Calculated properties

LAK on r2SCAN geometries gives an O atom (bonded to 2 In, 1 Ga and 1 Zn; 2.90 Å from the defect) at an O vacancy (charge 0; the missing O was bonded to 3 In and 1 Ga; nearest metals In at 1.5 Å, In at 2.1 Å, Ga at 2.5 Å, In at 2.8 Å and Ga at 3.5 Å) in amorphous InGaZnO4 (remark: such values missed their lab check; a learned potential made the glass) an oxygen-17 quadrupolar coupling C_Q of -3.58 MHz.